Task: estimate the r2SCAN+rVV10 result for the reaction CH3* + H* → CH4(g) (recombinative desorption) at two bonded surface atoms (Ga-CH3 and N-H) on otherwise clean GaN(101̄0) with one Si atom in the nearest like top site that isn't bonded to the site (lateral cell area of 1.32 nm²).
Answer: R(C-H) in the transition-state geometry, new bond 1.37 Å, TS bond length of the Ga–C bond that is cleaved 2.18 Å, TS bond length of the N–H bond that is cleaved 1.46 Å and lower bound on the magnitude of the imaginary frequency at the transition state 1512 cm⁻¹

Q: What does r2SCAN+rVV10 give for the etch step (*Si)2(*SiCl)CCl + HCl(g) → (*Si)2CHCl + *SiCl2 (HCl breaking the C-Si dimer bond; C in place of the reacting Si atom) on Cl-terminated Si(100)-(2×1) (one Cl per dimer atom) (1.18 nm² slab model)?
A: The C-H distance at the transition state (a bond that the reaction forms) is 1.83 Å, the Si-Cl distance at the transition state (a bond that the reaction forms) is 2.97 Å, the scissile H–Cl bond length in the transition structure is 1.36 Å and the scissile C–Si bond length in the transition structure is 3.18 Å.

Q: What does r2SCAN+rVV10 give for the reaction SiH2CH3* + H* → SiH2* + CH4(g) (elimination from an adsorbed fragment; the group's CH3 leaves with the other site's H) at two bonded surface atoms (Ge-SiH2CH3 and Ge-H) on H-covered Ge(110) surface, apart from the reacting sites (lateral cell area of 1.36 nm²)?
A: The R(C-H) in the transition-state geometry, new bond is 1.27 Å, the TS bond length of the Si–C bond that is cleaved is 2.13 Å, the TS bond length of the Ge–H bond that is cleaved is 2.03 Å and the lower bound on the magnitude of the imaginary frequency at the transition state is 754 cm⁻¹.